DFT results

With BEEF-vdW, we obtain for trigonal GeSn6C (P3m1, trigonal) a density of states within about 0.2 eV of the Fermi level of 0.359 states/eV per atom.
With MS-B86bl, we obtain for rhombohedral Ta2Si3C4Ge (R3m, rhombohedral) (under an applied pressure of 6 GPa) a density of states within about 0.2 eV of the Fermi level of 0.280 states/eV per atom.
With r2SCAN+rVV10, we obtain for HfTa2S4Se2 (P-3m1) a density of states within about 0.2 eV of the Fermi level of 0.461 states/eV per atom.
Calculations on cubic BiNiHf (F-43m, cubic) (-1.5% biaxial strain parallel to (110)) with mBEEF yield a density of states within about 0.2 eV of the Fermi level of 0.544 states/eV per atom, a mean Fermi velocity of 5.066 10⁵ m/s, an energy relative to the unstrained cell of 4.719 meV/atom and a mean in-plane stress, positive in tension of -2.608 GPa.